With GGA-PBEsol, we obtain for Y₂Co₃Sn [No. 194] a formation energy from the elements of -0.32 eV per atom. With HSE, we obtain for Li₄MgSe₃ [No. 44] a formation energy from the elements of -1.38 eV per atom. With r2SCAN+rVV10, we obtain for MgSc2S4 [Fd-3m] a formation energy from the elements of -2.07 eV per atom. Calculations on Mn₂Ag₁₅O₃ [No. 8] with r²SCAN yield a formation energy from the elements of -0.46 eV per atom. With HSE, we obtain for Mg2MnWO6 [R3] a formation energy from the elements of -2.40 eV per atom. With r2SCAN+rVV10, we obtain for O₂H₅Br [No. 12] a formation energy from the elements of -0.93 eV per atom. With r2SCAN+rVV10, we obtain for InF₃ [No. 167] a formation energy from the elements of -2.83 eV per atom. In the lab, it shows a formation enthalpy of -1189.9 kJ/mol (298 K). Calculations on MgHf₂Ga₂ [No. 127] with GGA-PBE yield a formation energy from the elements of -0.37 eV per atom. With r²SCAN, we obtain for Ti₂Mo₂N₃ [No. 166] a formation energy from the elements of -1.24 eV per atom. Calculations on LiTlF4 [I41/a] with r²SCAN yield a formation energy from the elements of -2.43 eV per atom. With r2SCAN+U, we obtain for FeAl3O6 [R-3c] a formation energy from the elements of -2.94 eV per atom. Calculations on MnHf(BO₃)₂ [No. 148] with r2SCAN+U yield a formation energy from the elements of -2.94 eV per atom.